amorphous SiO<sub>2</sub> slab with an areal density of 4.1 OH per nm², etch step (*O)3SiF + HF(g) + HF(g) → (*O)2SiF2 + *OH + HF(g) (HF breaking the Si-O back bond, with a second HF as the proton's relay), bonded neighbors of one Si in the initial state: F (1.59 Å), O (1.60 Å), O (1.62 Å), O (1.63 Å), lateral cell area 1.45 nm² by HSE06-D3(BJ)//r2SCAN+rVV10 (remark: r2SCAN+rVV10 missed its lab check on barriers; a higher saddle may lie on the way; one patch of a glass that a learned potential made; one site of one small amorphous model; the reference surface relaxed to a lower form; the surface is metastable, as it has a lower form) => activation barrier relative to the adsorbed state 1.21 eV, transition state energy with respect to the separated reactants 0.06 eV, energy barrier of the back reaction from the adsorbed products 1.49 eV
β-Si<sub>3</sub>N<sub>4</sub>(0001) with 6.0 × 10^14 cm⁻² NH<sub>2</sub> and 6.0 × 10^14 cm⁻² NH, etch step (*N)2(*NH)SiF + HF(g) + HF(g) → (*N)2SiF2···*NH2 + HF(g) (HF adding across the Si-N back bond (to *NH), with a second HF as the proton's relay), simulation cell with a 1.50 nm² cross-section parallel to the surface by RPBE//r2SCAN+rVV10 (remark: r2SCAN+rVV10 missed its lab check on barriers; a higher saddle may lie on the way) => activation barrier relative to the adsorbed state 1.28 eV, transition state energy with respect to the separated reactants 0.24 eV, reverse activation energy from an intermediate 0.30 eV, overall activation energy with desorption included, taken as the largest climb from any state to a later one 1.69 eV
otherwise bare Ge(001)-(2×1), reaction SbH2* → SbH* + H* (decomposition of an adsorbed fragment; the group's H moves to a surface Ge atom that is bonded to its site, and its Sb atom bonds to a surface Ge atom that is bonded to its site) at neighbouring atoms of two dimers in one row (Ge-SbH2 and Ge-H), cell cross-section 2.56 nm² parallel to the surface by HSE06-D3(BJ)//r2SCAN+rVV10 (remark: r2SCAN+rVV10 missed its lab check on barriers; a state with two lone dangling bonds may have a lower, spin-polarized form) => activation energy (largest minimum-to-saddle rise) 0.24 eV, reverse reaction barrier, largest minimum-to-saddle-point rise 0.56 eV
unpassivated Si(111)-2×2 surface with silicon adatoms, reaction Al(CH3)3(g) → Al(CH3)2* + CH3* (dissociative adsorption; Al(CH3)2 goes to the Si rest atom and CH3 to the Si adatom) at an adatom and the nearest rest atom (bare Si and bare Si), cell cross-section 1.54 nm² parallel to the surface by rev-vdW-DF2//r2SCAN+rVV10 (remark: r2SCAN+rVV10 missed its lab check on barriers) => activation barrier relative to the adsorbed state 0.23 eV, E<sub>TS</sub> relative to separated reactants -0.84 eV, barrier for the reverse reaction 1.26 eV